Calculated properties

| crystal | symmetry | system | functional | remark | calculated band gap [eV] |
|---|---|---|---|---|---|
| intermetallic Ru2FeAl | Fm-3m | +0.8% biaxial strain in the (110) plane | HSE06 | not the ground state | 0.00 |
| Mo2STe3 | P3m1 | P3m1 order with 18% unlike pairs | rev-vdW-DF2 | doubtful: a label or description may not fit the structure that was computed | 0.00 |
| HgNiC6N6 | Fm-3m | - | HSE06 | - | 4.55 |
| intermetallic Nb4Ni3Rh | Pmmm | - | r2SCAN | - | 0.00 |
| intermetallic Ag4CuNiSn2 | Pm | +0.5% uniaxial strain along [100] | PBEsol | - | 0.00 |
| CuCrTe2 | R-3m | at 8 GPa | WC | - | 0.00 |
| Hg4MnSe4Te | I-4 | - | PBEsol+DMFT | doubtful: the run may have ended in a false, metastable or unconverged electronic or spin state | 0.00 |
| cadmium tin sulfide Cd4SnS5 | I4/mmm | - | r2SCAN | - | 0.00 |